According to DFT (r2SCAN), orthorhombic Ni4CaO6 (space group No. 63) has a formation enthalpy of -1.5 eV/atom.
At the r2SCAN+rVV10 level, monoclinic Nb2Te2Se (space group No. 11) shows a formation enthalpy of -0.7 eV/atom.
According to DFT (r2SCAN), tetragonal Nb2Ba3S7 (space group No. 139) has a formation enthalpy of -1.8 eV/atom.
At the r2SCANh level, Li2VSiO5 (space group P4/nmm) shows a formation enthalpy of -2.8 eV/atom.
According to DFT (r2SCAN), tetragonal CdPd2Pr2 (space group No. 127) has a formation enthalpy of -0.8 eV/atom.
At the DFT (r2SCAN) level, monoclinic BiRhBa (space group No. 12) shows a formation enthalpy of -0.7 eV/atom.
At the r2SCAN+rVV10 level, tetragonal Ac4PbSe3 (space group No. 139) shows a formation enthalpy of -1.8 eV/atom.
At the r2SCAN+rVV10 level, La3N2Cl3 (space group Cmcm) shows a formation enthalpy of -2.3 eV/atom.
At the DFT (PBEsol) level, triclinic ReTa8Zr7C16 (space group No. 2) shows a formation enthalpy of -0.7 eV/atom.
According to DFT (r2SCAN), Fe2MoAl (space group Fm-3m) has a formation enthalpy of -0.1 eV/atom.
At the DFT (r2SCAN) level, hexagonal AlNi2Gd (space group No. 194) shows a formation enthalpy of -0.5 eV/atom.
At the r2SCAN+rVV10 level, cubic Mg2GdCa (space group No. 225) shows a formation enthalpy of -0.1 eV/atom.
At the r2SCAN+D4 level, CuAlP2S6 (space group P21/c) shows a formation enthalpy of -0.6 eV/atom.
According to DFT (r2SCAN), triclinic Zr8MgY7N16 (space group No. 2) has a formation enthalpy of -1.9 eV/atom.
According to DFT (r2SCAN), monoclinic Mg2Na3SbS6 (space group No. 12) has a formation enthalpy of -1.2 eV/atom.
At the DFT (r2SCAN) level, tetragonal AgPd9Ta2 (space group No. 139) shows a formation enthalpy of -0.4 eV/atom.
According to DFT (r2SCAN), triclinic RuHf7BaO16 (space group No. 1) has a formation enthalpy of -3.4 eV/atom.
According to DFT (r2SCAN), Co2CuSn (space group I4/mmm) has a formation enthalpy of 0.2 eV/atom.
According to r2SCANh, Pb24Ti7SiO40 (space group P1) has a formation enthalpy of -1.9 eV/atom.
At the DFT (r2SCAN) level, orthorhombic ZnCu2Y2 (space group No. 71) shows a formation enthalpy of -0.3 eV/atom.
According to r2SCAN+rVV10, monoclinic GaIr2Ca2 (space group No. 15) has a formation enthalpy of -0.6 eV/atom.
According to DFT (r2SCAN), Zn2As2O7 (space group C2/m) has a formation enthalpy of -1.5 eV/atom.
According to DFT (r2SCAN), hexagonal V2TiB6 (space group No. 191) has a formation enthalpy of -0.9 eV/atom.
According to MS2, cubic PdBaSi (space group No. 198) has a formation enthalpy of -0.6 eV/atom.